DFT-r2SCAN predicts that RhHf7P16O56 (No. 1) has a formation energy per atom of -2.75 eV per atom.